Calculated properties

crystal	symmetry	functional	result
Ta2Te2Se	C2/m, #12	r2SCAN+rVV10	Ta-5d N(E_F) per eV per Ta atom 0.63; Te-5s N(E_F) per eV per Te atom 0.008; Te-5p N(E_F) per eV per Te atom 0.26; Se-4p N(E_F) per eV per Se atom 0.16
La8O8Te3Se	P4/mmm	r2SCAN meta-GGA	nearest-neighbour La–O distance 2.38 Å; nearest-neighbour La–Se distance 3.50 Å; nearest-neighbour La–Te distance 3.58 Å
TiNb14Mo	Cmmm, #65	r2SCAN meta-GGA	Ti 3d electron count per atom (filled states) 2.7; centroid of the occupied Ti 3d PDOS (E_F = 0) -1.32 eV; Nb 4d electron count per atom (filled states) 4.2; centroid of the occupied Nb 4d PDOS (E_F = 0) -1.68 eV; Mo 4d electron count per atom (filled states) 5.3; centroid of the occupied Mo 4d PDOS (E_F = 0) -1.89 eV
Sr5Mo2P7	P-1	r2SCAN+rVV10 shifted to the HSE06 gap	n (λ = 589 nm, E at 29° to c) 3.21; n (λ = 589 nm, E at 21° to b) 3.31; index of refraction at 22° to the a-axis for a wavelength of 589 nm 3.65